| compound | space group | system | functional | remark | result | observed |
|---|---|---|---|---|---|---|
| Mo2PbBaO8 | I-4, #82 | - | HSE06+BSE | - | electron–hole binding energy of the lowest direct excitonic state 1.444 eV; photon energy of the first optically allowed exciton resonance 3.588 eV; n_BSE(589 nm) 2.179 | - |
| MgMn2Cl6 | C2/m | - | HSE06+BSE | not the ground state | electron–hole binding energy of the lowest direct excitonic state 1.215 eV; photon energy of the first optically allowed exciton resonance 5.108 eV; n_BSE(589 nm) 1.796 | - |
| Be2KF5 | C2, #5 | - | HSE06+BSE | - | electron–hole binding energy of the lowest direct excitonic state 2.093 eV; photon energy of the first optically allowed exciton resonance 7.395 eV; n_BSE(589 nm) 1.378 | - |
| C7H6FN3O4S2 | P1, #1 | +1.2% equibiaxial strain in (001) | HSE06+BSE | - | electron–hole binding energy of the lowest direct excitonic state 1.715 eV; photon energy of the first optically allowed exciton resonance 3.217 eV; n_BSE(589 nm) 1.859 | - |
| Mo2CsScO8 | P-3m1, #164 | - | HSE06+BSE | - | electron–hole binding energy of the lowest direct excitonic state 1.892 eV; photon energy of the first optically allowed exciton resonance 3.837 eV; n_BSE(589 nm) 1.863 | - |
| TiMgF6 | P-31c, #163 | - | HSE06+BSE | - | electron–hole binding energy of the lowest direct excitonic state 3.456 eV; photon energy of the first optically allowed exciton resonance 4.703 eV; absorption edge at α = 10 μm⁻¹ 4.551 eV; optical reflectance for 589 nm light 5.887 %; refractive index at a wavelength of 589 nm 1.641 | - |
| SO2 | Aea2, #41 | - | HSE06+BSE | - | electron–hole binding energy of the lowest direct excitonic state 4.109 eV; photon energy of the first optically allowed exciton resonance 3.658 eV; absorption edge at α = 10 μm⁻¹ 3.638 eV | - |
| Y2C3N6 | C2/m, #12 | - | HSE06+BSE | - | electron–hole binding energy of the lowest direct excitonic state 0.812 eV; photon energy of the first optically allowed exciton resonance 2.972 eV; n_BSE(589 nm) 2.200 | - |
| YOI | R-3m, #166 | - | HSE06+BSE | - | electron–hole binding energy of the lowest direct excitonic state 0.385 eV; n_BSE(589 nm) 2.231 | - |
| Si2N2O | Cmc2_1, #36 | under +2.4% shear between [100] and [001] | HSE06+BSE | - | electron–hole binding energy of the lowest direct excitonic state 0.516 eV; n_BSE(589 nm) 1.860 | unstrained Si2N2O (sinoite, Cmc21): refractive index 1.855 (at 589 nm, middle principal value) |
| NaBrF2 | R-3m, #166 | - | HSE06+BSE | - | electron–hole binding energy of the lowest direct excitonic state 2.663 eV | - |
| C6H8Al2O4 | P-1, #2 | [001] axis strained by +2%, remaining dimensions unchanged | G0W0+BSE | - | electron–hole binding energy of the lowest direct excitonic state 1.399 eV; photon energy of the first optically allowed exciton resonance 4.435 eV; n_BSE(589 nm) 1.766 | - |
| NaCl3 | R-3m, #166 | - | G0W0+BSE | - | electron–hole binding energy of the lowest direct excitonic state 2.895 eV; photon energy of the first optically allowed exciton resonance 4.567 eV | - |
| C9H11NO3 | P1 | at 2 GPa | G0W0+BSE | - | electron–hole binding energy of the lowest direct excitonic state 1.286 eV; photon energy of the first optically allowed exciton resonance 4.513 eV; n_BSE(589 nm) 1.783 | - |
| SrO2 | I4/mmm | at 6 GPa | HSE06+BSE | - | electron–hole binding energy of the lowest direct excitonic state 1.441 eV; n_BSE(589 nm) 1.895 | - |
| SrO | P63/mmc | - | HSE06+BSE | - | electron–hole binding energy of the lowest direct excitonic state 0.636 eV; optical reflectance for 589 nm light 11.55 %; refractive index at a wavelength of 589 nm 2.030 | SrO (rock-salt, Fm-3m): refractive index 1.88 (at 535 nm) |